Computed values

cubic copper in Fm-3m, Al-Mn pair (Al on Cu's site and Mn on Cu's site), 3.56 Å pair in a 108-site cell, parent sites 3.57 Å apart, 4 host atoms common to both first shells; r²SCAN; closest Mn-Cu contact: 2.56 Å; displacement of Mn from the ideal lattice site: 0.00 Å